Calculated properties

HfSnO4 (space group Cmmm); r2SCAN; a 6.769 Å; cell parameter along the b axis 6.819 Å; cell parameter along the c axis 3.198 Å; density ρ 8.128 g/cc; mean nearest-neighbour distance 2.071 Å; shortest O–neighbor distance in the first coordination shell 2.066 Å
GaInLi2Se4 (space group I-4, #82), +3% uniaxial strain along [001]; r2SCAN; a 5.856 Å; cell parameter along the c axis 11.63 Å; density ρ 4.281 g/cc; mean nearest-neighbour distance 2.477 Å; shortest Li–neighbor distance in the first coordination shell 2.538 Å; maximum first-shell bond length around lithium 2.564 Å
Ru2As3P (space group Pm); r2SCAN; a 5.358 Å; cell parameter along the b axis 2.974 Å; cell parameter along the c axis 6.131 Å; density ρ 7.784 g/cc; mean nearest-neighbour distance 2.396 Å; avg. distance from P to its 4 NNs 2.379 Å
Zr3CuAu2Ga3Sn3 (space group P-1), -1% biaxial strain in the (010) plane; r2SCAN; a 5.777 Å; cell parameter along the b axis 6.073 Å; cell parameter along the c axis 7.235 Å; density ρ 9.621 g/cc; mean nearest-neighbour distance 2.857 Å; shortest Au–neighbor distance in the first coordination shell 2.876 Å